First-principles data

* Mo(NH)F₂_ads → MoF₂_ads + NH_ads on Mo₂N(001) (β phase, Mo/N surface termination): RPBE//rev-vdW-DF2 activation barrier relative to the adsorbed reactant 1.33 eV
* EtCOOH adsorbed on Mo(110), with half a layer of O in threefold hollows (2×1), molecularly adsorbed at 0.89 per nm²: r²SCAN+rVV10 adsorbate net charge from Bader analysis 0.02 e, change in work function on adsorption (ΔΦ) -0.98 eV
* gaseous RuCl2(CO)3, name: tricarbonyldichlororuthenium: ωB97X-D3(BJ) zero-point vibrational energy 0.784 eV
* the gas-phase dissociative electron attachment e⁻ + Zr(allyl)Cl3 → ZrCl3 + allyl⁻: B2GP-PLYP-D3(BJ)//ωB97X-D3(BJ) (remark: not checked against measurements) 0 K thermochemical limit for the reaction 2.38 eV
* isolated system of one neutral gallium atom and one neutral antimony atom, most stable electronic state found, E = 0 for the dissociated atoms: scalar-relativistic PBE0 (remark: not checked against measurements) interatomic potential energy U(r) at r = 2.2 Å -0.988 eV, interatomic potential energy U(r) at r = 2.4 Å -1.560 eV
* B4 ZnO, oxygen–zinc divacancy (V_O–V_Zn), charge +2, spin 1, about Cs symmetry, nucleus: Zn with 4 O at 1.93 to 2.00 Å, 2.0 Å from the atom with the most spin, mean of 2 alike: HSE06 (remark: the isotropic part lacks core polarization) smallest-magnitude principal value of the ⁶⁷Zn hyperfine tensor -8.51 MHz, middle ⁶⁷Zn A-tensor principal value (ordered by magnitude) -9.18 MHz, ⁶⁷Zn principal hyperfine coupling constant (largest in magnitude) -11.7 MHz
* amorphous Al2O3 with 7.2 OH per nm², reaction O-H* + MoO2Cl2 → O-MoO2Cl* + HCl at a full inhibitor layer of hexafluoroacetylacetone (enol) (bound by Hhfac + OH* → C5HO2F6* + H2O; 2.7 per nm²), less one molecule per cell,, 1.11 nm² cell, gas at 10 Pa: transition-state theory on rev-vdW-DF2//r²SCAN+rVV10 (remark: not checked against measurements; one patch of a glass that a learned potential made; the slab has a lower form; with estimated vibrations) Arrhenius activation energy Ea with the adsorbed state as initial state, T = 400 °C 0.69 eV, log10(k/s⁻¹) from the adsorbed state at 400 °C 8.0, log10 of the reverse rate constant in s⁻¹ at 400 °C 11.3, log10 of the fraction of impinging molecules that react at 400 °C -8.2
* SiF on Si-terminated t-WSi₂(112), 1.24 nm² of surface per periodic cell: rev-vdW-DF2 (remark: the surface itself rearranges) work function at a coverage of 4.8 per nm² 5.55 eV, average Bader charge per adsorbate at a coverage of 4.8 nm⁻² 0.01 e, work function at a coverage of 8.0 per nm² 6.17 eV, average Bader charge per adsorbate at a coverage of 8.0 nm⁻² -0.04 e, work function at a coverage of 11.3 per nm² 6.48 eV, average Bader charge per adsorbate at a coverage of 11.3 nm⁻² 0.01 e
* the gas-phase dissociative ionization e⁻ + GaCl2(AsH3) → GaCl(AsH3)⁺ + Cl + 2 e⁻: ωB97M-V//ωB97X-D3(BJ) (remark: not checked against measurements) 0 K thermochemical limit for the reaction 10.64 eV
* interstitial N at the coincidence interface of tetragonal MoSi2(110) with Ru(0001), one impurity atom per 1.24 nm², near-coincidence match of 7:19 surface cells, in-plane rotation 4.2°, misfit accommodated by straining the ruthenium 1.6% and 1.3%: r2SCAN (remark: this method missed its lab check; an idealized interface, with no sites tried inside the Ru; the conductor would break within itself first) free-surface minus interface segregation energy per solute atom (Rice-Wang, negative = embrittling), with the solute on the MoSi₂ fracture surface -2.08 eV, ΔW_sep (solute on the MoSi₂ fracture surface) -0.27 J m-2
* bcc W(110)/bcc W(110) contact with a bcc Mo(110) interlayer 7 atomic planes thick, bottom-up layer order, up to 0.4% applied strain, close-packed rows parallel: PBEsol+SOC + Landauer transport (remark: the same calculation in r2SCAN missed its lab check on sharp joins of pure metals; an idealized interface; may not be converged) RA 0.196 fΩ m², electron reflection coefficient R (mean) 12.9 %, ballistic Landauer conductance per unit area 0.6572 ×10¹⁵ S/m²
* ordered Hf₀.₅Zr₀.₅O₂ [P-1, #2], As on the O site (As_O), ordered alloy, 2i site coordinated by 1 Hf, 2 Zr and 1 O (mean distance 2.20 Å), elemental reservoirs: HSE06 (remark: not checked against measurements) formation energy for EF in the middle of the band gap 7.90 eV, thermodynamically stable charge state at EF = E_VBM + Eg/2 3 e, defect formation energy at the valence band maximum (q = +3) -0.27 eV, defect formation energy at the valence band maximum (q = +1) 5.29 eV, defect formation energy at the valence band maximum (q = -1) 12.40 eV
* amorphous gallium zinc oxide with an atomic Ga:Zn ratio of 5:1, Zn atom (with a share of the trapped electrons; neighbours O at 2.03, 2.03 and 2.04 Å; nearest metal Ga at 2.40 Å; 2.83 Å from the defect) at interstitial H (charge -1; as a hydroxyl; nearest metals Ga at 2.4 Å, Ga at 2.6 Å, Ga at 2.6 Å, Ga at 2.8 Å and Zn at 2.8 Å): r²SCAN ΔSCF (remark: not checked against measurements; a learned potential made the glass; it may ionize in a larger cell; metals trap two of the electrons, and in HSE06 such forms are almost never as stable as charge +1; includes a lasting rearrangement of the glass; without the cell's charged background, about 0.2 eV higher per unit of positive charge) EB(Zn 2p) − ⟨EB(Zn 2p, defect-free film)⟩ -0.29 eV
* the reaction cyclo[CH(SiCl3)CHCHCHCH]* → cyclo[CH(SiCl2)CHCHCHCH]* + Cl* on Si-terminated PtSi(011) (axes b < a < c): rev-vdW-DF2 (remark: not checked against measurements) ΔrE for separately adsorbed species -1.00 eV
* isolated system of one neutral technetium atom and one neutral osmium atom, lowest-energy state found, classical scattering from the repulsive branch, as a function of c.m. collision energy: scalar-relativistic LDA (remark: not checked against measurements) diffusion cross section at 100 eV 4.67 Å², diffusion cross section at 300 eV 3.24 Å², diffusion cross section at 1000 eV 1.95 Å², diffusion cross section at 3000 eV 1.10 Å²
* NiSi [Pnma], Sn migration by the interstitial mechanism, axes b < a < c: PBEsol on r²SCAN geometries (remark: not checked against measurements) energy barrier for migration parallel to [010] 1.63 eV, migration barrier in all three dimensions 2.23 eV, formation energy of the highest transition state for Sn migration, referenced to bulk Sn 5.85 eV